First-principles data

La24MnPdCu22Bi32 (I-4)
functional: r²SCAN+rVV10
computed band-gap energy: 0.25 eV

C2NTa5Ti (Cm)
functional: r2SCAN meta-GGA
computed band-gap energy: 0.00 eV